BiIn3S6(0 1 0) in P21/m, 3.9 Å slab by HSE → EA 3.92 eV
Ag2In2SiSe6 in Cc, neutral point defect V_Se (site 4 of 6), 44-site supercell by HSE → calculated largest spacing between adjacent energy levels near the Fermi level 1.672 eV, calculated HOMO-LUMO gap 1.672 eV [measured: undoped Ag2In2SiSe6 (Cc): optical gap 1.72 eV (single crystal, 200 K)]
Ag7Te3Se in Cm by r²SCAN → D(E) averaged from about 0.4 eV below to about 0.4 eV above E_F 0.374 states/eV per atom
V2WFe in Fm-3m, (110) surface, 6.2 Å film by r2SCAN+rVV10 (remark: doubtful) → net magnetization 0.10 Bohr magnetons per atom
AgCu5(0 1 0) in Cmmm, 5.5 Å slab by HSE (remark: doubtful: it includes the strain energy of another functional's geometry) → surface energy per unit area 1.44 J/m^2
NbTe5 in Cmcm, neutral point defect Nb_i, 36-site supercell by r2SCAN+rVV10 → D(E) averaged from about 0.4 eV below to about 0.4 eV above E_F 0.329 states/eV per atom
Nb3CrFe8 in Cm, point defect Ru_Fe (site 1 of 4), substitution level 1/24 by GGA-PBEsol (remark: doubtful) → D(E) averaged from about 0.4 eV below to about 0.4 eV above E_F 1.282 states/eV per atom, near-E_F spin polarization -4.35 %, net spin magnetic moment per cell 14.15 μ_B, largest atomic spin magnetic moment 2.424 μ_B
Ti5WZn2 in I4/mmm, (100) surface, 6.8 Å film by GGA-PBEsol → calculated energy gap 0.00 eV
VMoTaO6(1 0 0) in P-421m, 4.8 Å slab by HSE → EA 4.33 eV
Ti2Ag3(1 1 0) in P4/nmm, 9.4 Å slab by r²SCAN → calculated energy gap 0.00 eV
MoMnAs(1 1 0) in F-43m, 11.9 Å slab by GGA-PBEsol (remark: doubtful) → surface energy per unit area 2.40 J/m^2
SrMgPdGe2 in I-4m2, point defect Ag_Pd, substitution level 1/5 by r²SCAN → ΔE_sub 0.68 eV
Hf4RhAu in P4/mmm by r²SCAN → cell parameter a 3.240 Å, c lattice constant 11.13 Å
PuOs2Si2(1 0 0) in I4/mmm, 4.1 Å slab by PBEsol+SOC (remark: doubtful) → net magnetization 0.77 Bohr magnetons per atom
InGa2N2As in P3m1, neutral point defect As_In (site 1 of 2), 48-atom cell, chemical potentials of the pure elements by GGA-PBEsol (remark: doubtful) → formation energy 2.34 eV
SrZn2Al5(0 1 0) in Immm, 14.6 Å slab by GGA-PBEsol → surface energy per unit area 0.94 J/m^2